At the PBEsol level, Ga$_{4}$AlN$_{2}$P$_{3}$ (R3m, #160) shows an E$_{form}$ of -0.30 eV atom⁻¹.

At the r2SCAN level, a (100)-oriented film of calcium nickel germanide Ca$_{2}$Ni$_{2}$Ge (thickness: approx. 9 Å, indexing: ordered cell, substitution: Sr for outermost Ca) (remark: doubtful) shows a mean density of states in a window of roughly ±0.2 eV centred on E$_{F}$ of 0.566 states/eV per atom.

According to PBEsol, neutral Ru on the Ti site (Ru$_{\mathrm{Ti}}$) (site 3 of 3) in Ti-Ta-Nb-Ru compound Ti$_{3}$Ta$_{2}$NbRu$_{6}$ (I4mm, #107) (24-atom supercell, referenced to the pure elements) has an energy of formation of 1.64 eV.

According to HSE06, In substituting for Pb (site 1 of 2) in Pb3SnO6 (R-3) (8.33% In) has a calculated largest eigenvalue gap in the neighborhood of the Fermi level of 1.540 eV and a max. atomic spin moment m$_{s}$ of 0.099 μ_B.

At the SevenNet-l3i5 (machine-learned potential) level, a neutral Te interstitial in Hf6NiTe2 (P31m) (27-atom cell, from the pure elements) (remark: doubtful) shows an energy of formation of 1.59 eV.

According to r2SCAN, a neutral Te monovacancy (V$_{\mathrm{Te}}$) (site 4 of 6) in In$_{6}$GaTe$_{6}$Se (Cm, #8) (42-atom supercell, referenced to the pure elements) (remark: doubtful: it includes the strain energy of another functional's geometry) has an energy of formation of 1.07 eV.

At the PET-OMat-S (machine-learned potential) level, a neutral H monovacancy (V$_{\mathrm{H}}$) (site 3 of 3) in rubidium potassium calcium hydride RbKCaH$_{4}$ (I4mm, #107) (35-atom supercell, referenced to the pure elements) shows an energy of formation of 1.10 eV.

According to r2SCAN, a neutral In monovacancy (V$_{\mathrm{In}}$) in Na-Au-In compound Na$_{3}$AuIn$_{2}$ (Fd$\bar{3}$m, #227) (24-atom supercell, referenced to the pure elements) has an energy of formation of 1.13 eV.

At the RPA@PBEsol level, the niobium ruthenium silicide NbRuSi (P$\bar{6}$2m, #189) (remark: doubtful: it includes the strain energy of another functional's geometry) shows an E$_{form}$ of -0.66 eV atom⁻¹.

According to MACE-MPA-0 (machine-learned potential), Zn on the Ge site (Zn$_{\mathrm{Ge}}$) in iron germanide Fe$_{3}$Ge (Pm$\bar{3}$m, #221) (1/8 substitution) has an energy of substitution of 0.48 eV.

According to PBEsol, a neutral H interstitial in Ti2InN (R3m) (28-atom cell) has a mean density of states in a window of roughly ±0.4 eV centred on E$_{F}$ of 0.502 states/eV per atom.

According to PBEsol, Ba$_{3}$NiRu$_{2}$Ir$_{3}$Sb$_{5}$As (P1, #1) has a mean density of states in a window of roughly ±0.4 eV centred on E$_{F}$ of 0.605 states/eV per atom and an excess enthalpy over a mechanical mixture of F222 Ba$_{3}$NiRu$_{2}$Ir$_{3}$As$_{6}$ and F222 Ba$_{3}$NiRu$_{2}$Ir$_{3}$Sb$_{6}$ of 4.419 meV per atom.

According to MACE-MPA-0 (machine-learned potential), neutral Pb on the Sr site (Pb$_{\mathrm{Sr}}$) in SrPb$_{2}$O$_{2}$Cl$_{2}$ (C2/m, #12) (28-atom supercell, referenced to the pure elements) (remark: doubtful: it includes the strain energy of another functional's geometry) has an energy of formation of 3.86 eV.

According to SevenNet-l3i5 (machine-learned potential), a neutral Se-on-S antisite (site 3 of 7) in Hf3TiS7Se (Cm) (36-atom cell, from the pure elements) (remark: doubtful: it includes the strain energy of another functional's geometry) has an energy of formation of 0.43 eV.

At the r2SCAN+rVV10 level, a neutral Te interstitial in AgMnInTe3 (P1) (36-atom cell) shows a total magnetic moment per cell of 0.000 μ_B and a max. atomic spin moment m$_{s}$ of 4.484 μ_B.

According to PBEsol, Ag2GeS2Te (Imm2) has a G$_{Hill}$ of 15.90 GPa, a Young's modulus (Voigt–Reuss–Hill average) of 43.74 GPa, a ν$_{VRH}$ of 0.376, a polycrystalline longitudinal sound velocity of 3.823 km s⁻¹, a polycrystalline transverse sound velocity of 1.707 km s⁻¹ and a Debye temperature derived from elastic moduli of 197.8 K.

According to TASK, Te substituting for P in Sc2HfP2 (P4/mbm) (1 in 16) has a mean density of states in a window of roughly ±0.4 eV centred on E$_{F}$ of 0.597 states/eV per atom.

According to HSE06, the Pd-Ga-Al compound Pd$_{6}$Ga$_{8}$Al (R$\bar{3}$, #148) (remark: doubtful: it includes the strain energy of another functional's geometry) has an E$_{form}$ of -0.71 eV atom⁻¹.

According to PBEsol, N on the P site (N$_{\mathrm{P}}$) (next to 4 Ga) in indium gallium phosphide InGa$_{3}$P$_{4}$ (Amm2, #38) (1/16 substitution) has an energy of substitution of 1.48 eV.

At the optB88-vdW level, Ga5N3SeS2 (Pmm2) (remark: doubtful: it includes the strain energy of another functional's geometry) shows an excess enthalpy over a mechanical mixture of Pmm2 Ga$_{5}$N$_{3}$Se$_{3}$ and Pmm2 Ga$_{5}$N$_{3}$S$_{3}$ of -11.30 meV per atom.

According to PBEsol, a neutral Zn monovacancy (V$_{\mathrm{Zn}}$) (next to 4 Al and 8 Zn) in Zn-Al compound Zn$_{7}$Al (C2/m, #12) (32-atom host supercell) has a mean density of states in a window of roughly ±0.4 eV centred on E$_{F}$ of 0.324 states/eV per atom.

At the HISS level, the (110) face of yttrium scandium sulfide Y$_{4}$ScS$_{4}$ (I4/m, #87) (film thickness 11.9 Å) (remark: doubtful: it includes the strain energy of another functional's geometry) shows a surface energy per unit area of 1.07 J/m^2.

At the GAM level, O on the S site (O$_{\mathrm{S}}$) (3-fold site) in SnGe$_{4}$S$_{2}$Te$_{3}$ (Cm, #8) (1/6 substitution) (remark: doubtful: it includes the strain energy of another functional's geometry) shows an energy of substitution of -2.06 eV.

According to optPBE-vdW, Ga on the B site (Ga$_{\mathrm{B}}$) in Fe$_{4}$CoB$_{2}$Si (Fmmm, #69) (1/8 substitution) has a mean density of states in a window of roughly ±0.4 eV centred on E$_{F}$ of 1.028 states/eV per atom, a degree of spin polarisation around E$_{F}$ of -46.43 %, a total magnetic moment per cell of 30.09 μ_B and a max. atomic spin moment m$_{s}$ of 1.792 μ_B.

At the BEEF-vdW level, Hf on the Sc site (Hf$_{\mathrm{Sc}}$) (site 1 of 2) in calcium scandium selenide CaSc$_{4}$Se$_{5}$ (C2/m, #12) (1/12 substitution) shows a mean density of states in a window of roughly ±0.4 eV centred on E$_{F}$ of 0.508 states/eV per atom.

According to r2SCAN, In on the Mg site (In$_{\mathrm{Mg}}$) in magnesium platinum oxide MgPtO$_{3}$ (R3c, #161) (1/8 substitution) (remark: doubtful: the moment doesn't fit the electron count, so bands are partly filled on this k-mesh) has a reflectance at 589 nm of 32.84 %, a refractive index at a wavelength of 589 nm of 3.626, an absorption index k at 589 nm of 0.444, a refractive index at a wavelength of 193 nm of 1.204 and an absorption index k at 193 nm of 1.188.

According to PBEsol, Sn$_{3}$InGe$_{11}$C$_{3}$ (P1, #1) (close dopant pair) has a mean density of states in a window of roughly ±0.4 eV centred on E$_{F}$ of 0.234 states/eV per atom.

According to LDA, the (010) face of scandium(III) telluride (Sc$_{2}$Te$_{3}$) (P2$_{1}$/m, #11) (film thickness 8.1 Å) has an ionization energy of 5.73 eV.

At the PBEsol level, the Zr-Fe-Rh compound Zr$_{3}$Fe$_{2}$Rh (P4/mmm, #123) shows an E$_{form}$ of -0.42 eV atom⁻¹.

At the PBEsol level, the (110) face of Ba-La-Au compound Ba$_{2}$LaAu (P4mm, #99) (film thickness 13.8 Å) shows a mean density of states in a window of roughly ±0.2 eV centred on E$_{F}$ of 1.568 states/eV per atom.

At the SOGGA level, a neutral La monovacancy (V$_{\mathrm{La}}$) (site 1 of 3) in La$_{5}$As$_{4}$Bi (R$\bar{3}$m, #166) (40-atom supercell, referenced to the pure elements) (remark: doubtful: it includes the strain energy of another functional's geometry) shows an energy of formation of 6.66 eV.

According to PET-OMat-S (machine-learned potential), the (11$\bar{2}$0) face of barium magnesium zinc germanide BaMg$_{2}$Zn$_{2}$Ge$_{2}$ (R$\bar{3}$m, #166) (film thickness 11.2 Å) has a surface energy per unit area of 0.46 J/m^2.